| Compound | Space group | System | lab value | Theory | Remark | Result |
|---|---|---|---|---|---|---|
| V₂AlN | P6₃/mmc, hexagonal | (0001) surface | - | DFT-r2SCAN | on the V side of (0001), with the saddle 0.38 eV below the gas | barrier to splitting gaseous H2O in r2SCAN 0.00 eV |
| Ta₂CrB₂ | P4/mbm, tetragonal | (201) surface, non-spin-polarized | - | r²SCAN+rVV10 | - | surface energy 3.87 J/m2 |
| TiRhAl₅ | P4/mmm, tetragonal | - | - | DFT-r2SCAN | - | density 4.24 g/cm³; energy above competing phases 23 meV/atom; cohesive energy 4.62 eV/atom; states at Fermi level 0.36 per eV per atom |
| pyrophanite (manganese metatitanate) | - | - | - | DFT-HSE06 | - | computed least direct gap 3.48 eV |
| ordered HgTe₀.₇₅S₀.₂₅ | P4̄m2, tetragonal | - | - | DFT-r2SCAN | - | volume 32.9 Å³/atom |
| Pd₂In₂Ga | P3̄m1, trigonal | (0001) surface | - | DFT-r2SCAN | on (0001), S next to In, H to Pd | barrier to splitting adsorbed H2S in r2SCAN 0.23 eV; transition-state energy for splitting H2S in r2SCAN -0.005 eV; energy of H2S's fragments side by side in r2SCAN -0.72 eV |
| SrGe₃ | I4/mmm, tetragonal | (100) surface | - | DFT-r2SCAN | - | adsorption energy of whole H2 in r2SCAN -0.14 eV |
| TiVC₂ | R3̄m, rhombohedral | dilute solid solution of nitrogen | - | DFT-r2SCAN | - | heat of solution of N on C's site -1.69 eV; heat of solution of N on C's site at saturation 0.53 eV; change of volume by one atom of N on C's site -0.8 Å³ |
| Y₂₇PN₂₆ | Fm3̄m, cubic | - | - | Slack's formula on r²SCAN's elastic constants | - | lattice thermal conductivity at 300 K by Slack's formula 13.9 W/(m K) |
| orthorhombic perchlorate of potash | - | - | band gap 6.0 eV (approximate value) | G0W0 from r²SCAN | - | computed band gap by G0W0 10.28 eV |
| LaNiAl₆ | P4/mmm, tetragonal | - | - | DFT-r2SCAN | - | bulk modulus 91 GPa |
| Ag3Ge5P6 | I-43m | - | - | r²SCAN+rVV10 | - | formation energy -0.05 eV/atom |
| Nb₂CuSi₂ | Immm, orthorhombic | (121) surface | - | DFT-r2SCAN | - | surface energy 1.76 J/m2 |
| yttrium tritelluride | Cmcm, orthorhombic | (010) surface | - | r²SCAN+rVV10 | - | work function 4.97 eV |
| BaGeSi₃O₉ | P6̄c2, hexagonal | (112̄0) surface, against: GaN | - | band alignment (HSE06, as a correction to r²SCAN+rVV10) | - | barrier for electrons from GaN by HSE06 -0.14 eV; barrier for holes from GaN by HSE06 2.95 eV; limiting barrier from GaN by HSE06 -0.14 eV |
| Ho2Al3Si2 | C2/m | (11-2) surface | - | DFT-r2SCAN | - | surface energy 1.15 J/m2 |